ZrTi4CoSb2 [I4/mcm] by r²SCAN -> largest local moment 0.98 μ_B, volume magnetization μ0M 0.24 T, unsigned degree of spin polarisation at EF 21 %, E(lowest non-FM order) − E(FM) 26.6 meV per magnetic atom
LuOs2IrB2 [Cmmm], no spin by r²SCAN -> formation energy from the elements -0.50 eV atom⁻¹
NaMn2SnS6 [C2/m] by r²SCAN -> theoretical minimum vertical gap between the valence and conduction bands 0.07 eV
AgMnRuBr6 [P312] by r2SCAN+U+rVV10 -> formation energy from the elements -0.66 eV atom⁻¹
UNTe [P4/nmm] by GGA-PBE -> density 9.93 g/cc, energy relative to competing phases -102 meV/atom, cohesive energy 5.86 eV atom⁻¹, DOS at EF 1.53 per eV per atom; vs expt.: density 10.24 g/cm³ (PbFCl type, measured directly, not X-ray density, direct density measurement)
Tl2Ag2SnTe4 [Ibam] by r2SCAN+rVV10 -> density 7.31 g/cc, energy relative to competing phases 30 meV/atom, cohesive energy 2.93 eV atom⁻¹, DOS at EF 0.06 per eV per atom
NaTlIn [P6_3mc] by r²SCAN -> average volume per atom 27.5 Å³/atom
Sr5CdSn3 [P63/mcm] by r²SCAN -> average volume per atom 35.0 Å³/atom